DFT results

Formula & System & Method & Remark & Intrinsic switching field from the maximum slope of the energy path, forward [MV/cm] & E$_{c}$ (intrinsic, max. path slope, backward) [MV/cm] \\
\hline
Li-doped polar orthorhombic HfO$_{2}$ (Pca2₁) with Li on 6.25% of cation sites and charge-compensating vacancies on 4.69% of O sites & zero stress, single Hf$_{30}$Li$_{2}$O$_{61}$ SQS, homogeneous polarization switching via Pbcm, O ions crossing the cation planes & r2SCAN+rVV10 & this method missed its lab check; real films switch at far lower fields & 21.9 & 17.9 \\
wurtzite ZnO:Hf with 4.17% cation-site substitution and 4.17% of cation sites vacant for charge compensation & σ = 0, Zn$_{44}$Hf$_{2}$O$_{48}$ SQS (one configuration), homogeneous P reversal, wurtzite → h-BN-like → inverted wurtzite & LDA & the same calculation in r2SCAN+rVV10 missed its lab check; real films switch at far lower fields & 13.1 & 12.8 \\
Al,Si-codoped polar orthorhombic (Pca2_1) ZrO$_{2}$ with Al on 6.25% and Si on 3.12% of the cation sites and compensating vacancies on 1.56% of the O sites & zero stress, single Zr$_{29}$Al$_{2}$SiO$_{63}$ SQS, homogeneous polarization switching via Pbcm, O ions crossing the cation planes & LDA & the same calculation in r2SCAN+rVV10 missed its lab check; the polar phase is strongly distorted; real films switch at far lower fields & 14.9 & 30.1 \\
wurtzite Al$_{0.75}$Sc$_{0.25}$N:Zr with 6.25% cation-site substitution and 2.08% of cation sites vacant for charge compensation & (0001)-oriented film at 0% epitaxial strain, biaxial, one Al$_{32}$Sc$_{12}$Zr$_{3}$N$_{48}$ special quasirandom structure, uniform switching through the hexagonal layered (h-BN-type) phase & r2SCAN+rVV10 & this method missed its lab check; real films switch at far lower fields & 20.6 & 20.0 \\
Pca2₁ Hf$_{0.5}$Zr$_{0.5}$O$_{2}$ with Y on 6.25% and Ta on 6.25% of the cation sites & (001) epitaxial film, biaxial strain of -2%, alloy modelled by one Hf$_{14}$Zr$_{14}$Y$_{2}$Ta$_{2}$O$_{64}$ SQS, spatially uniform switching via a tetragonal structure & r2SCAN+rVV10 & this method missed its lab check; real films switch at far lower fields & 13.1 & 13.3 \\
wurtzite GaN alloyed with Be and Sn at 4.17% and 4.17% of the cation sites, respectively & σ = 0, Ga$_{44}$Be$_{2}$Sn$_{2}$N$_{48}$ SQS (one configuration), homogeneous P reversal, wurtzite → h-BN-like → inverted wurtzite & r2SCAN+rVV10 & this method missed its lab check; real films switch at far lower fields & 36.5 & 36.5 \\
polar orthorhombic (Pca21) HfO2 with Sc on 6.25% of the cation sites and compensating vacancies on 1.56% of the O sites & (001) film at +2% biaxial strain, one quasi-random Hf30Sc2O63 cell, uniform polarization reversal with oxygen crossing the cation planes, through Pbcm & r2SCAN+rVV10 & this method missed its lab check; real films switch at far lower fields & 17.6 & 17.3 \\
Hf$_{0.75}$Zr$_{0.25}$O$_{2}$:Ti (Pca2₁, Ti on 3.12% of cation sites) & unstressed, a single quasi-random Hf$_{23}$Zr$_{8}$TiO$_{64}$ supercell, uniform P reversal in which polar and spacer layers trade places & r2SCAN+rVV10 & this method missed its lab check; another path to the same state is lower; real films switch at far lower fields & 15.4 & 15.7 \\
wurtzite ZnO alloyed with Na and Al at 8.33% and 8.33% of the cation sites, respectively & σ = 0, Zn$_{40}$Na$_{4}$Al$_{4}$O$_{48}$ SQS (one configuration), homogeneous P reversal, wurtzite → h-BN-like → inverted wurtzite & PBEsol & the same calculation in r2SCAN+rVV10 missed its lab check; real films switch at far lower fields & 16.0 & 16.4 \\
Ca-doped polar orthorhombic HfO$_{2}$ (Pca2₁) with Ca on 6.25% of cation sites and charge-compensating vacancies on 3.12% of O sites & (111) film, 0% biaxial strain, Hf$_{30}$Ca$_{2}$O$_{62}$ SQS cell, homogeneous polarization switching with polar and spacer layers interchanged & PBEsol & the same calculation in r2SCAN+rVV10 missed its lab check; real films switch at far lower fields & 11.2 & 5.0 \\
wurtzite AlN with Sr on 8.33% of the cation sites and Ge on 8.33% of the cation sites & stress-free, one quasi-random Al40Sr4Ge4N48 cell, uniform polarization reversal through the layered hexagonal structure & PBEsol & the same calculation in r2SCAN+rVV10 missed its lab check; real films switch at far lower fields & 32.2 & 32.5 \\
wurtzite AlN alloyed with In and Y at 12.5% and 12.5% of the cation sites, respectively & σ = 0, Al$_{36}$In$_{6}$Y$_{6}$N$_{48}$ SQS (one configuration), homogeneous P reversal, wurtzite → h-BN-like → inverted wurtzite & LDA & the same calculation in r2SCAN+rVV10 missed its lab check; real films switch at far lower fields & 25.9 & 25.8 \\